rhombohedral CuAlSn2O6 (space group #146), pressure: 8 GPa
functional: optB88-vdW
density of states within about 0.2 eV of the Fermi level: 0.664 states/eV per atom

tetragonal AuPdSn (space group #129)
functional: r²SCAN
density of states within about 0.2 eV of the Fermi level: 0.439 states/eV per atom
Drude plasma energy (mean over directions): 6.643 eV
Drude plasma energy (in the basal plane): 6.421 eV
Drude plasma energy (along c): 7.065 eV
resistivity times mean free path, ρλ (mean over directions): 10.50 10⁻¹⁶ Ω m²
resistivity times mean free path, ρλ (in the basal plane): 11.01 10⁻¹⁶ Ω m²

orthorhombic W2Mo (space group #69)
functional: r2SCAN+SOC
density of states within about 0.2 eV of the Fermi level: 0.428 states/eV per atom
mean Fermi velocity: 7.645 10⁵ m/s

hexagonal Ca2Cu2AsSb (space group #187), (10-10) in-plane biaxial strain of +2.4%, no out-of-plane cell relaxation
functional: optB86b-vdW
density of states within about 0.2 eV of the Fermi level: 0.176 states/eV per atom

Zr2MgIn (space group Cmmm)
functional: MS0
density of states within about 0.2 eV of the Fermi level: 0.723 states/eV per atom
mean Fermi velocity: 3.636 10⁵ m/s

tetragonal TaNb2Al (space group #123)
functional: optB88-vdW
density of states within about 0.2 eV of the Fermi level: 0.659 states/eV per atom

Ti4PtLi (space group P4/mmm)
functional: r2SCAN+SOC
density of states within about 0.2 eV of the Fermi level: 0.543 states/eV per atom

rhombohedral SrNiLiGa (space group #160)
functional: HSE
density of states within about 0.2 eV of the Fermi level: 0.516 states/eV per atom
mean Fermi velocity: 5.034 10⁵ m/s

hexagonal Nb3Co2In3 (space group #189)
functional: BLYP
density of states within about 0.2 eV of the Fermi level: 0.550 states/eV per atom
spin polarisation near the Fermi level: -13.90 %
largest spin moment on one atom: 0.792 μB

tetragonal HfMoSn (space group #139), lattice fixed to that of HfNbSn
functional: BLYP
density of states within about 0.2 eV of the Fermi level: 0.755 states/eV per atom

trigonal Mg2ZrN2 (space group #164), -3% uniaxial deformation along [0001]
functional: r²SCAN
density of states within about 0.2 eV of the Fermi level: 0.221 states/eV per atom
energy relative to the unstrained cell: 9.065 meV/atom
uniaxial stress, positive in tension: -7.184 GPa

alpha-Sn (space group Fd-3m), at 1 GPa
functional: HSE
density of states within about 0.2 eV of the Fermi level: 0.008 states/eV per atom

trigonal RuW2AlN4 (space group #156)
functional: r2SCAN+SOC
density of states within about 0.2 eV of the Fermi level: 0.534 states/eV per atom

hexagonal Ti3Co2Cu3 (space group #189)
functional: HSE
density of states within about 0.2 eV of the Fermi level: 0.332 states/eV per atom
shear modulus (Hill average): 79.77 GPa
Young's modulus (Hill average): 204.6 GPa
elastic constant C11: 271.6 GPa
elastic constant C12: 111.0 GPa
elastic constant C13: 87.82 GPa

Sc2Pb (space group P63/mmc), on the lattice of Sc2Sn
functional: GGA-PBEsol
density of states within about 0.2 eV of the Fermi level: 1.601 states/eV per atom

TiAgZnIn (space group P4mm)
functional: LAK
density of states within about 0.2 eV of the Fermi level: 0.549 states/eV per atom
mean Fermi velocity: 3.977 10⁵ m/s